Calculated properties

r2SCAN ΔSCF on r2SCAN+rVV10 geometries gives a C atom (bonded to 3 H and N; one of 2 alike) of gaseous N,N'-diisopropyl-N'',N''-dimethylguanidine (Hguan) (in the isolated-molecule limit) a core-level C 1s binding energy (from the vacuum level, calibrated to one measured line) of 291.00 eV, a core-level C 1s binding-energy shift (relative to C bonded to 4 H in gaseous CH4) of 0.16 eV, an initial-state part of the C 1s shift (relative to C bonded to 4 H in gaseous CH4) of 0.86 eV and a final-state (screening) part of the C 1s shift (relative to C bonded to 4 H in gaseous CH4) of -0.70 eV.